## Sn7Fe3 (space group Im-3m)
DFT (r2SCAN) results
partial DOS of Fe 3d states at E_F per eV and Fe atom: 0.88
partial DOS of Sn 5s states at E_F per eV and Sn atom: 0.071
partial DOS of Sn 5p states at E_F per eV and Sn atom: 0.40